Within DFT-r2SCAN, tetragonal Cu$_3$NbS$_4$ (I$\bar{4}$2m, tetragonal) is found to have a C$_{33}$ of 106.4 GPa, a C$_{44}$ of 24.91 GPa, a ν$_H$ of 0.388, a longitudinal acoustic velocity (polycrystalline average) of 4.969 km s⁻¹, a polycrystalline shear wave velocity of 2.130 km s⁻¹ and an elastic Debye temperature θ$_D$ of 270.1 K.